Task: estimate the GGA-PBEsol result for the (010) surface of V3C2 (space group Cmcm) (18.6 Å film).
Answer: electronic DOS in a window of about ±0.2 eV centered on the Fermi energy 0.562 states/eV per atom

Q: What does r²SCAN give for a neutral Zn vacancy in BaZn2AlGe (space group I4mm) (25-atom cell)?
A: The average outward displacement of the defect's nearest neighbors is 0.114 Å and the maximum change in position of a host atom is 0.203 Å.

Task: estimate the HSE result for a neutral vacant Sr site in tetragonal Sr₂MgIr₃Sb₄ (space group #115) (calculated in a cell of 30 atoms).
Answer: electronic DOS in a window of about ±0.4 eV centered on the Fermi energy 0.445 states/eV per atom

Q: What does HSE12 give for a (11-20)-oriented surface of rhombohedral K₄ZnSb₂ (space group #166) (film 5.9 angstroms in thickness)?
A: The calculated minimum direct band gap is 1.403 eV.